PBEsol ΔSCF on r2SCAN geometries predicts that the Sn_Si–H_i complex in quartz (SiO2) [P3221, no. 154] (charge +1, atom: Sn with 4 O at 1.89 to 2.09 Å, part of the defect) (remark: such values missed their lab check, which had only other elements) has a Sn 3d core-level binding energy shift relative to substitutional Sn on the Si site in charge state 0 of 1.53 eV.
rev-vdW-DF2 gives BF2* → BF* + F* on Mo(110) a r(F···B) of the scissile bond in the transition structure of 1.86 angstrom, a rigid-slab imaginary frequency at the first-order saddle point, given as a positive number of 268 cm⁻¹, a q_Bader(ads) at the TS of -0.87 e and a ZPE(TS) − ZPE(reactant state) of -0.05 eV.